DFT results

Compound, Symmetry, System, Theory, Root-mean-square displacement of Au along one axis at 298 K by r2SCAN [Å]
LaAuGe, P63mc, element: Au, "r2SCAN, harmonic", 0.096